DFT results

LAK on r2SCAN geometries gives an O atom (of a hydroxyl; neighbours In at 2.16 Å (which has 6 O), In at 2.27 Å (6 O), In at 2.32 Å (6 O); H at 0.991 Å; 0.99 Å from the defect) at interstitial H (charge -1; as a hydroxyl; nearest metals In at 2.5 Å, In at 2.7 Å, In at 2.7 Å, In at 2.7 Å and In at 2.8 Å) in amorphous oxide of In and Ga in the atomic ratio 2:1 (remark: such values missed their lab check; a learned potential made the glass; metals trap two of the electrons, and in HSE06 such forms are almost never as stable as charge +1; includes a lasting rearrangement of the glass) an oxygen-17 quadrupolar coupling C_Q of -4.75 MHz and an electric field gradient asymmetry parameter of 0.51.

r²SCAN predicts that an O atom (bonded to 4 In; to 3 In without the defect; 3.75 Å from the defect) at interstitial H (charge -1; as a hydroxyl; nearest metals In at 2.6 Å, In at 2.6 Å, In at 2.6 Å, Ga at 2.7 Å and Zn at 2.9 Å) in amorphous indium gallium zinc oxide with an atomic ratio of In:Ga:Zn = 5:1:6 (remark: such values missed their lab check; a learned potential made the glass; it may ionize in a larger cell; metals trap two of the electrons, and in HSE06 such forms are almost never as stable as charge +1; includes a lasting rearrangement of the glass) has an oxygen-17 quadrupolar coupling C_Q of 2.75 MHz and an electric field gradient asymmetry parameter of 0.68.

LAK on r2SCAN geometries gives an O atom (bonded to 2 In, 1 Ga and 1 Zn at 1.86 to 2.54 Å) in amorphous indium gallium zinc oxide with an atomic ratio of In:Ga:Zn = 4:1:1 (defect-free quenched configuration #7) (remark: such values missed their lab check; a learned potential made the glass) an oxygen-17 quadrupolar coupling C_Q of 2.92 MHz.

LAK on r2SCAN geometries gives an O atom (bonded to 4 In at 2.15 to 2.56 Å) in amorphous indium gallium zinc oxide with an atomic ratio of In:Ga:Zn = 3:2:1 (defect-free quenched configuration #3) (remark: such values missed their lab check; a learned potential made the glass) an oxygen-17 quadrupolar coupling C_Q of 3.42 MHz.

LAK on r2SCAN geometries gives an O atom (bonded to 3 Ga at 1.89 to 1.94 Å) in amorphous oxide of In and Ga in the atomic ratio 1:5 (defect-free quenched configuration #5) (remark: such values missed their lab check; a learned potential made the glass) an oxygen-17 quadrupolar coupling C_Q of 3.64 MHz.

r²SCAN predicts that an O atom (bonded to 1 Ga and 2 Zn; 3.90 Å from the defect) at interstitial H (charge +1; as a hydroxyl; nearest metals Zn at 2.3 Å, Zn at 2.4 Å, Zn at 2.4 Å, Zn at 2.6 Å and Ga at 3.6 Å) in amorphous oxide of Ga and Zn in the atomic ratio 1:1 (remark: such values missed their lab check; a learned potential made the glass) has an oxygen-17 quadrupolar coupling C_Q of 4.73 MHz and an electric field gradient asymmetry parameter of 0.65.

r²SCAN predicts that an O atom (bonded to 2 In and 2 Zn; 3.46 Å from the defect) at an O vacancy (charge +2; the missing O was bonded to 2 In and 1 Ga; nearest metals In at 1.4 Å, In at 2.5 Å, Zn at 2.9 Å, Ga at 3.0 Å and Zn at 3.3 Å) in amorphous indium gallium zinc oxide with an atomic ratio of In:Ga:Zn = 5:1:3 (remark: such values missed their lab check; a learned potential made the glass; includes a lasting rearrangement of the glass) has an oxygen-17 quadrupolar coupling C_Q of -2.69 MHz and an electric field gradient asymmetry parameter of 0.16.

LAK on r2SCAN geometries gives an O atom (bonded to 3 Ga at 1.86 to 1.95 Å) (the higher in coupling of 2 such) in Ga$_2$O$_3$ with an amorphous structure (defect-free quenched configuration #6) (remark: such values missed their lab check; a learned potential made the glass) an oxygen-17 quadrupolar coupling C_Q of 5.75 MHz.